Compound  Space group  Case  Method  Formation energy [eV]
calcium magnesium nitride  P-3m1, #164  neutral V_{Mg} defect, Mg-rich  r2SCAN  4.3
Cu2CdGeTeS3  Cm  neutral Te vacancy, Te-rich  r2SCAN  1.5
ScZrAu₄  P4/mmm, #123  neutral V_{Zr} defect, Zr-rich  r2SCAN  2.4
La4PtTe3  Cmmm  neutral Pt vacancy, Pt-rich  r2SCAN  3.0
Zn₄TeSe₃  R3m, #160  neutral V_{Se} defect, Se-rich  r2SCAN+rVV10  3.9
lutetium orthoaluminate  Pnma, #62  neutral V_{Al} defect, Al-rich  r2SCAN  12.9
Sc5NbN6  C2/m  neutral N vacancy, N-rich  r2SCAN  3.8
Sc₃Cu₂Ag  P4/mmm, #123  neutral V_{Cu} defect, Cu-rich  r2SCAN+rVV10  1.2
La₄AuCl₃  R-3m, #166  neutral V_{Cl} defect, Cl-rich  r2SCAN+rVV10  3.7
Zn₃BeO₄  I-42m, #121  neutral V_{Zn} defect, Zn-rich  r2SCAN  5.9
AgZnGaTe₃  Cm, #8  neutral V_{Ag} defect, Ag-rich  r2SCAN+rVV10  0.2
cadmium orthovanadate  P2₁, #4  neutral v_{O} defect, O-rich  r2SCAN  4.1